Simulation summary

RPBE on rescaled r2SCAN geometries predicts that a free-standing 1.16 nm thick (100) film of Ir (Fm-3m) (6 atomic layers, with 6.7 H atoms/nm² adsorbed in an ordered layer on the top face, 300 K, current along [001]) (remark: not checked against measurements) has a ballistic conductance per width of 21.3 G₀/nm, a ballistic conductance per cross-sectional area of 1.42 ×10¹⁵ S/m², a ratio to the bulk's ballistic conductance per area of 0.704, a ratio to the bulk's conductivity (at the same constant relaxation time) of 0.490 and a ratio to the clean film's ballistic conductance (along the same crystal direction) of 0.827. r2SCAN+rVV10 predicts that the etch step (*O)3Si(CH3) + HF(g) → (*O)2SiF(CH3) + *OH (HF breaking the Si-O back bond) on amorphous SiO2 with 4.1 Si-CH3 per nm² (at the Si that starts bonded to O at 1.62, O at 1.64, O at 1.67 and C at 1.85 Å, whose 1.62 Å bond breaks, 1.45 nm² cell) (remark: may include the release of crowding strain; one patch of a glass that a learned potential made; one site of one small amorphous model; charges from the smooth valence density) has a total Bader charge of the atoms that came from the gas (with the products adsorbed) of -0.21 e. r2SCAN+rVV10 predicts that adsorbed C2H6 on the O-terminated TiN(111) surface, where O fully occupies the next N layer and every third O carries one H (undissociated, 1.08 molecules/nm²) (remark: an idealized termination) has a net Bader charge on the adsorbate of 0.00 e and a work function change on adsorption of 0.02 eV. r2SCAN meta-GGA predicts that interstitial H in Si2N2O (Cmc21) (net spin 0 μB at charge +1 and 1 μB at charge 0) (remark: a lower electronic state was found; one charge is never the lowest (negative U); one vibration describes it poorly; from an extrapolated curve; such barriers missed their lab check, and real ones can be far lower) has a classical capture barrier from the configuration-coordinate curves (electron capture at charge +1) of 0.21 eV, a Marcus capture barrier (electron capture at charge +1) of 0.18 eV and a Marcus capture barrier (hole capture at charge 0) of 0.00 eV. LAK with a full core hole on r2SCAN geometries predicts that an O atom (neighbours Zn at 1.89 Å (which has 4 O), In at 2.22 Å (6 O), In at 2.23 Å (6 O), In at 2.27 Å (6 O)) in amorphous-phase InGaZnO4 (quenched structure 8, no defects, broadening of 1 eV, energy axis shifted so the ZnO peak matches experiment) (remark: not checked against measurements; a learned potential made the glass) has a peak cross-section of the O K-edge absorption (1st of 4 peaks) of 1.34 Mb, a peak cross-section of the O K-edge absorption (2nd of 4 peaks) of 0.87 Mb, a peak cross-section of the O K-edge absorption (3rd of 4 peaks) of 0.49 Mb and a peak cross-section of the O K-edge absorption (4th of 4 peaks) of 0.31 Mb. r2SCAN meta-GGA predicts that interstitial Cl in beta-Ga2O3 (C2/m) (in the lowest form on its migration path) (remark: a rival form or path lies close; not checked against measurements) has a relaxation volume (charge +1, Fermi level at the valence band top) of 19.4 Å³ and a relaxation volume (charge +1, Fermi level at the conduction band bottom) of 26.6 Å³. r2SCAN meta-GGA gives Ni migration by the interstitial mechanism in zinc-blende SiGe (F-43m) (an ordered alloy, path: the lowest for long-range travel, charge 0) (remark: not checked against measurements) a migration barrier at a hydrostatic volume change of -1.5% of 0.372 eV, a migration barrier at a hydrostatic volume change of +1.5% of 0.425 eV, a migration barrier at -2% biaxial strain in the (001) plane in the most favourable orientation of 0.333 eV, a migration barrier at +2% biaxial strain in the (001) plane in the most favourable orientation of 0.420 eV, a migration barrier at -1% strain under uniaxial stress along [110] in the most favourable orientation of 0.378 eV and a migration barrier at +1% strain under uniaxial stress along [110] in the most favourable orientation of 0.403 eV. PBEsol on r2SCAN geometries predicts that the model's 24 Al atoms bonded to five O in the amorphous Al2O3 in a stack of amorphous Al2O3 film between (111)-oriented platinum electrodes (remark: atoms' shifts narrowly missed their lab check; one small model of the interface; the shift's zero is unsure by a few tenths of an eV; the frozen core made Al's shifts 12% off in test molecules) has a mean initial-state Al 2p binding-energy shift (relative to the mean line 3 to 5.5 Å from the metal in the amorphous Al2O3) of 0.29 eV, a lowest initial-state Al 2p binding-energy shift (relative to the mean line 3 to 5.5 Å from the metal in the amorphous Al2O3) of -0.64 eV and a highest initial-state Al 2p binding-energy shift (relative to the mean line 3 to 5.5 Å from the metal in the amorphous Al2O3) of 0.92 eV. ωB97X-D3(BJ) gives gaseous Mo(PF3)2⁺ (sextet, cation of: bis(trifluorophosphine)molybdenum) (remark: a ground state's spin is unsure) a Hirshfeld charge on the Mo atom of 0.42 e, a Hirshfeld charge on each trifluorophosphine ligand of 0.29 e, a Hirshfeld spin population on the Mo atom of 4.65 and a Hirshfeld spin population on each trifluorophosphine ligand of 0.18. transition-state theory on optB88-vdW//r2SCAN+rVV10 predicts that tricarbonyl(trimethylenemethane)ruthenium adsorbed on a full inhibitor layer of 2,2,6,6-tetramethyl-3,5-heptanedione (enol) (bound by Hthd + NH2* → C11H19O2* + NH3; 1.7 per nm²), less one molecule per cell, on a-Si3N4 with an areal density of 4.3 per nm² for NH2 and 4.3 per nm² for NH (A = 1.16 nm², P = 10 Pa) (remark: not checked against measurements; one patch of a glass that a learned potential made; the reference layer relaxed to a lower form; the slab has a lower form; with estimated vibrations) has a log10 of the equilibrium fractional coverage by the intact molecule, ignoring reactions (250 °C) of -5.3. DD-PBE0 on HSE06 geometries predicts that Ir on Si's site in diamond cubic Si (Fd-3m) (charge 0, spin 1/2, about C3v symmetry, nucleus: Si with 4 Si at 2.35 to 2.36 Å, 5.86 Å from the atom with the most spin, mean of 3 alike) (remark: the isotropic part lacks core polarization) has an isotropic ²⁹Si hyperfine coupling a of -19.3 MHz and an axial ²⁹Si hyperfine coupling b (A∥ = a + 2b) of -3.24 MHz. r2SCAN+rVV10 predicts that initially bare Ru(0001), after adsorbing 7.9 O per nm² (0.76 nm² cell) has a mean Bader charge before the modification (surface Ru bonded to 1 O of the added atoms) of -0.06 e, a mean Bader charge after the modification (surface Ru bonded to 1 O of the added atoms) of 0.28 e, a mean length of the intact back bonds to Ru before the modification (surface Ru bonded to 1 O of the added atoms) of 2.656 Å and a mean length of the intact back bonds to Ru after the modification (surface Ru bonded to 1 O of the added atoms) of 2.666 Å. PBEsol at r2SCAN's lattice gives the H_{i}-N_{i} complex in monoclinic hafnium oxide (charge state +2, C1 symmetry) (remark: the structure may be metastable in r2SCAN) a distance H···O (to the nearest acceptor that the defect's H faces) of 2.036 Å and a bond length N-H (at the defect) of 1.051 Å. r2SCAN meta-GGA predicts that Pd on Al's site in α-Al2O3 (R-3c) (net spin 1 μB at charge -2 and 0 μB at charge -3) (remark: such values missed their lab check) has a relaxation energy (charge -2, from the geometry of charge -3) of 1.55 eV, a Huang Rhys factor (charge -2, from the geometry of charge -3) of 64, an effective phonon energy (charge -2, along the -2/-3 configuration coordinate) of 19 meV, a relaxation energy (charge -3, from the geometry of charge -2) of 1.73 eV, a Huang Rhys factor (charge -3, from the geometry of charge -2) of 77 and an effective phonon energy (charge -3, along the -2/-3 configuration coordinate) of 18 meV. optB88-vdW//rev-vdW-DF2 gives Al(CH3)3 on Mo(110) with 7.1 preadsorbed F atoms per nm² (slab cell with a surface area of 1.12 nm²) (remark: the same calculation in rev-vdW-DF2 missed its lab check on clean surfaces; the layer rearranges into a higher form than its reference, and a lower one may exist; an adsorbed state may be short-lived) a change in adsorption energy from the clean surface (positive if weaker) of 0.42 eV. r2SCAN-D4/SMD//B3LYP-D4 with no outer waters predicts that [SiO2(OH)2]2- + C6H5NO2 = [SiO2(C6H4NO2)(OH)]2- + H2O (aqueous) (ligand, in any protonation state: picolinate) (remark: not checked against measurements, and ωB97M-V/SMD's mean absolute error on binding constants is 8.1 log units) has a log10 of the equilibrium constant at 25 °C of -3.7.